DFT results

Calculations on Si–Si bond breaking by F⁻ attack on SiH(SiH3)2-SiH3 in water (cluster model for Si) (direct mechanism with no adduct intermediate, 3 additional explicit waters, etchant concentration 1 mol/L) with ωB97M-V/C-PCM//B3LYP-D4 (remark: this method missed its lab check) yield a Gibbs free energy barrier at 25 °C (largest rise from the reactants or any preceding minimum) of 114.8 kJ/mol and a log₁₀(k_TST/s⁻¹) per bond (25 °C, [etchant] = 1 M) of -7.3. With scalar-relativistic Hartree-Fock, we obtain for an isolated pair of neutral Rh and Pd atoms (lowest electronic state found, relative to the separate atoms) (remark: not checked against measurements) an energy relative to the separated atoms at R = 0.35 Å of 8257.9 eV, an energy relative to the separated atoms at R = 0.4 Å of 5653.3 eV, an energy relative to the separated atoms at R = 0.45 Å of 4029.4 eV, an energy relative to the separated atoms at R = 0.5 Å of 2971.4 eV, an energy relative to the separated atoms at R = 0.6 Å of 1697.9 eV and an energy relative to the separated atoms at R = 0.7 Å of 980.2 eV.